Computed values

delafossite AgInO2, bismuth dopant on a silver site (BiAg), 1 out of 7
functional: DFT-HSE06
remark: doubtful: differences from other cells or methods may come from unequal k-meshes, smearings or other settings
largest local spin magnetic moment μ_spin: 0.645 μB